crystal  symmetry  system  method  remark  result
TiCrAs  P-62m  (10-10) surface, 5.7 Å film  PBEsol+DMFT  -  maximum long-time d-shell magnetic moment in the paramagnetic phase 2.932 Bohr magnetons; maximum instantaneous local moment of a d shell 3.349 Bohr magnetons
CrRu3Al2  Cmmm  -  PBEsol+DMFT  -  maximum long-time d-shell magnetic moment in the paramagnetic phase 0.899 Bohr magnetons; maximum instantaneous local moment of a d shell 2.161 Bohr magnetons; effective mass enhancement 1.623
Mn6FeCo5  Immm  (001) surface, 5.9 Å film  PBEsol+DMFT  -  maximum long-time d-shell magnetic moment in the paramagnetic phase 3.525 Bohr magnetons; maximum instantaneous local moment of a d shell 3.687 Bohr magnetons
MoSi2-type Ti2Pd  -  -  PBEsol+DMFT  -  maximum long-time d-shell magnetic moment in the paramagnetic phase 0.109 Bohr magnetons; maximum instantaneous local moment of a d shell 1.664 Bohr magnetons
ZrVTe4  #10  two-dimensional structure, 2 monolayers  PBEsol+DMFT  -  maximum long-time d-shell magnetic moment in the paramagnetic phase 1.584 Bohr magnetons; maximum instantaneous local moment of a d shell 2.328 Bohr magnetons; effective mass enhancement 2.506
VSCl  C2/m  sheet, 1 layer  PBEsol+DMFT  -  maximum long-time d-shell magnetic moment in the paramagnetic phase 1.755 Bohr magnetons; maximum instantaneous local moment of a d shell 2.304 Bohr magnetons
CuAgRhI6  #146  -  PBEsol+DMFT  -  maximum long-time d-shell magnetic moment in the paramagnetic phase 0.058 Bohr magnetons; maximum instantaneous local moment of a d shell 1.141 Bohr magnetons; effective mass enhancement 1.009
Nb3Fe  #123  -  PBEsol+DMFT  -  maximum long-time d-shell magnetic moment in the paramagnetic phase 0.499 Bohr magnetons; maximum instantaneous local moment of a d shell 1.873 Bohr magnetons; effective mass enhancement 1.428
SrMnF6  #166  (11-20) surface plane, t_film = 3.6 Å  PBEsol+DMFT  -  maximum long-time d-shell magnetic moment in the paramagnetic phase 2.955 Bohr magnetons; maximum instantaneous local moment of a d shell 3.106 Bohr magnetons
TaFeGe  #189  -  PBEsol+DMFT  doubtful: the result may owe much to the strain of another method's geometry  maximum long-time d-shell magnetic moment in the paramagnetic phase 0.641 Bohr magnetons; maximum instantaneous local moment of a d shell 1.862 Bohr magnetons
Mn2Rh3Ge  -  (010)-oriented slab, thickness t ≈ 13 Å (ordered-cell indices)  PBEsol+DMFT  -  maximum long-time d-shell magnetic moment in the paramagnetic phase 4.066 Bohr magnetons; maximum instantaneous local moment of a d shell 4.151 Bohr magnetons
MnPd5Ga  #123  -  PBEsol+DMFT  -  maximum long-time d-shell magnetic moment in the paramagnetic phase 4.098 Bohr magnetons; maximum instantaneous local moment of a d shell 4.184 Bohr magnetons
Mo2CrRuN4  #164  C dopant on a N site (CN) (next to 3 Mo and 3 Ru), 1 of 16 replaced  PBEsol+DMFT  -  maximum long-time d-shell magnetic moment in the paramagnetic phase 1.691 Bohr magnetons; maximum instantaneous local moment of a d shell 2.406 Bohr magnetons
CoPd8  #139  -  PBEsol+DMFT  -  maximum long-time d-shell magnetic moment in the paramagnetic phase 1.930 Bohr magnetons; maximum instantaneous local moment of a d shell 2.022 Bohr magnetons
HfMoSi4  P4/mmm  -  PBEsol+DMFT  -  maximum long-time d-shell magnetic moment in the paramagnetic phase 0.060 Bohr magnetons; maximum instantaneous local moment of a d shell 1.691 Bohr magnetons; effective mass enhancement 1.020
TaTiVSnS8  P2/m  -  PBEsol+DMFT  -  maximum long-time d-shell magnetic moment in the paramagnetic phase 1.738 Bohr magnetons; maximum instantaneous local moment of a d shell 2.289 Bohr magnetons; effective mass enhancement 3.087